Calculated properties

Compound; Space group; Theory; Result
BaLaAuSi3; Fmmm; DFT-r2SCAN; "mean Bader charge (Ba) 1.23 e; mean Bader charge (La) 1.48 e; mean Bader charge (Au) -1.18 e; mean Bader charge (Si) -0.51 e"
Cu8Zn2Si; C2/m; DFT-r2SCAN; "mean Bader charge (Cu) -0.06 e; mean Bader charge (Zn) 0.20 e; mean Bader charge (Si) 0.06 e"